K$_2$CoI$_4$ (space group I-42m) | r²SCAN | atomic volume: 41.8 Å3/atom
CsCr2F6 (space group P-1) | r2SCAN+U | calculated bandgap: 0.60 eV
CuInF$_6$ (space group P-31c) | r²SCAN | ρ: 4.97 g/cm3 | E$_{hull}$ (compound itself excluded from the hull): 16 meV per atom | energy of cohesion: 3.66 eV atom⁻¹
SrV$_8$O$_{20}$ (space group P2) | HSE | calculated bandgap: 2.06 eV
Cs$_2$CoO$_3$ (space group P-6m2) | r2SCAN+U | E$_f$: -1.24 eV atom⁻¹
Mg2PtBe (space group P63/mmc) | r2SCAN+rVV10 | calculated bandgap: 0.00 eV
Na$_2$Pt$_3$Tl$_2$ (space group P6/mmm) | r²SCAN | net magnetic moment μ: 0.00 μB per atom
HfNI (space group Pmmn), start: r²SCAN | GW (G₀W₀@r2SCAN) | calculated bandgap: 3.27 eV
CaMgZnAs$_2$ (space group P2/m) | an optimally tuned hybrid (PBE-based) | tuned fraction of short-range exact exchange: 27.8 % | spread of the WF selected for tuning: 3.27 Å²
Pt$_2$Au$_2$S$_3$ (space group I4$_1$/amd) | HSE | calculated min. direct gap: 2.13 eV
MnCuZnAl (space group F-43m) | r²SCAN | ρ: 6.46 g/cm3 | energy of cohesion: 3.20 eV atom⁻¹ | N(E$_F$): 0.301 per eV per atom
AgPdCrF$_6$ (space group P2/m) | r2SCAN+U | E$_f$: -2.03 eV atom⁻¹